Computed values

orthorhombic NaLiAg2Cl4 (space group Pmn2_1, orthorhombic) by r²SCAN + spin-orbit coupling => valence spin splitting 0.00 meV, conduction spin splitting 0.00 meV